Simulation summary

1. SnSiO₄ (Cmmm), Fᵢ⁰ center, simulation box of 24 atoms: r²SCAN+D3(BJ) net magnetic moment of the simulation cell (spin only) 1 Bohr magnetons, largest single-site spin moment (m_max) 0.621 Bohr magnetons
2. NaKCsP (P-3m1), v_{K}⁰ center, simulation box of 32 atoms: DFT (PBEsol) net magnetic moment of the simulation cell (spin only) 0.999 Bohr magnetons, largest single-site spin moment (m_max) 0.171 Bohr magnetons
3. AlIn₃Sc₂N₆ (P31m), Si_{N} center (next to 3 In and 1 Sc), substitution level 1/18: MS2 net magnetic moment of the simulation cell (spin only) 1 Bohr magnetons, largest single-site spin moment (m_max) 0.171 Bohr magnetons
4. AlFeBi₂O₆ (R-3), Cd_{Fe} center, substitution level 1/4: r²SCAN+rVV10 (remark: not the ground state) net magnetic moment of the simulation cell (spin only) 14 Bohr magnetons, largest single-site spin moment (m_max) 3.826 Bohr magnetons
5. ZnHg₂MgS₄ (R3m), Au_{Zn} center, substitution level 1/4: DFT (r2SCAN) (remark: doubtful: the moment doesn't fit the electron count, so bands are partly filled on this k-mesh) net magnetic moment of the simulation cell (spin only) 0.557 Bohr magnetons, largest single-site spin moment (m_max) 0.149 Bohr magnetons
6. MnCs₃H₅ (I4/mcm), Liᵢ⁰ center, simulation box of 36 atoms: DFT (r2SCAN) net magnetic moment of the simulation cell (spin only) 19 Bohr magnetons, largest single-site spin moment (m_max) 3.653 Bohr magnetons
7. K2PdF4 (P4/mmm), neutral K vacancy, 28-atom cell: DFT (PBEsol) net magnetic moment of the simulation cell (spin only) 1 Bohr magnetons, largest single-site spin moment (m_max) 0.187 Bohr magnetons
8. IrTiLiSi (F-43m), Mg_{Li} center, substitution level 1/16: hybrid DFT (HSE06) (remark: doubtful) net magnetic moment of the simulation cell (spin only) 0.250 Bohr magnetons, largest single-site spin moment (m_max) 0.028 Bohr magnetons
9. Zn₄Cd₂S₃Se₃ (P3m1), Sb_{S} center (site 1 of 3), substitution level 1/12: DFT (PBEsol) (remark: doubtful: the moment doesn't fit the electron count, so bands are partly filled on this k-mesh) net magnetic moment of the simulation cell (spin only) 0.556 Bohr magnetons, largest single-site spin moment (m_max) 0.107 Bohr magnetons
10. LuH₂O₂Cl (Pnma), N_{O} center (site 1 of 2), substitution level 1/16: DFT (r2SCAN) net magnetic moment of the simulation cell (spin only) 1 Bohr magnetons
11. MnMgO₂ (P2₁/m), Mn_{Mg}⁰ center (site 2 of 2), simulation box of 32 atoms: r²SCAN+rVV10 net magnetic moment of the simulation cell (spin only) 5 Bohr magnetons, largest single-site spin moment (m_max) 4.469 Bohr magnetons
12. EuCl2 (Pnma), neutral Cl vacancy (3-fold site), 24-atom cell: DFT (r2SCAN) net magnetic moment of the simulation cell (spin only) 57 Bohr magnetons, largest single-site spin moment (m_max) 6.978 Bohr magnetons